DFT results

Within r²SCAN, intermetallic Er$_5$Pt$_3$ [P6$_3$/mcm] (remark: 4f moments left out) is found to have a net magnetization of 0.00 μB per atom.

Within r2SCAN+rVV10, LiAlSi (lithium aluminum silicide) [F-43m] is found to have a calculated lowest direct bandgap of 1.95 eV.

Within PBE, Ru Σ7(21-30) with Hf is found to have a W$_{sep}$ of 5.14 J m-2, an average segregation energy of -2.13 eV per solute, a grain-boundary embrittlement energy E$_{emb}$ of -0.342 eV per solute and a segregation energy E$_{seg}$ of the most weakly bound solute atom of -2.13 eV.

Within r²SCAN, NaLuO$_2$ (sodium lutetium oxide) [C2/c] is found to have a clamped-ion permittivity ε$_∞$ computed with the r2SCAN functional of 3.52.

Within r2SCAN+rVV10, CaCdN (calcium cadmium nitride) [P4/nmm] (remark: the magnetic order is undecided) is found to have a net magnetization of 0.04 μB per atom.

Within r²SCAN, intermetallic TbCoGa$_5$ [P4/mmm] (remark: 4f moments left out) is found to have a net magnetization of 0.00 μB per atom.

Within HSE06, silver chromate (Ag$_2$CrO$_4$) [Fddd] is found to have a calculated lowest direct bandgap of 1.56 eV.

BeEuAsF [R-3m] was studied in r²SCAN, where its maximum local magnetic moment equals 6.69 μ_B, its magnetic polarization J equals 1.16 T and its energetic preference for ferromagnetism over the lowest-lying alternative ordering equals 1 meV per magnetic atom.

The (101) face of Ba$_2$ZnN$_2$ (barium zinc nitride) [I4/mmm] was studied in r2SCAN+rVV10, where its ionisation potential (IP) with the slab's exchange-correlation functional equals 1.71 eV and its electron affinity calculated with the slab's functional equals 1.04 eV.

Within r²SCAN, monoclinic yttrium oxyhydroxide is found to have a calculated density of 4.58 g/cm³, an energy above the lowest-energy combination of other phases of -25 meV/atom and an atomisation energy per atom of 5.90 eV atom⁻¹.

Within r²SCAN, IrSi$_2$ (iridium silicide) [Fm-3m] is found to have a calculated density of 9.03 g/cm³, an atomisation energy per atom of 6.01 eV atom⁻¹ and a total DOS at the Fermi energy of 0.308 per eV per atom.

Within r²SCAN, magnesium cyanamide (MgCN$_2$) [P6$_3$/mmc] is found to have a calculated density of 2.47 g/cm³ and an energy above the lowest-energy combination of other phases of -317 meV/atom.